First-principles data

harmonic transition-state theory on r2SCAN+rVV10//rev-vdW-DF2 gives the elementary step RuO(CH$_3$)F$_3$* + H* → RuOF$_3$* + CH$_4$* on Ru(0001) (remark: the same calculation in rev-vdW-DF2 missed its lab check on barriers; a much lower path may exist; the saddle is mainly another motion than the bond's breaking) a log10 of the forward reaction rate per site in s⁻¹ at unit coverages and 200 °C of -1.5, a log10 of the forward reaction rate per site in s⁻¹ at unit coverages and 300 °C of 1.1, a log10 of the forward reaction rate per site in s⁻¹ at unit coverages and 400 °C of 2.9 and a log10 k$_b$ (s⁻¹ per site, unit coverages) at 300 °C of -0.4. harmonic transition-state theory on rev-vdW-DF2 gives the elementary step BHBr* + * → BBr* + H* on Mo(321) (remark: this method missed its lab check on barriers; the barrier may be too low, as DFT didn't follow the whole path) a decadic logarithm of the forward rate coefficient in s⁻¹ at 200 °C of 9.0, a decadic logarithm of the forward rate coefficient in s⁻¹ at 300 °C of 9.7, a decadic logarithm of the forward rate coefficient in s⁻¹ at 400 °C of 10.2 and a log10 k$_b$ (s⁻¹ per site, unit coverages) at 300 °C of 3.3.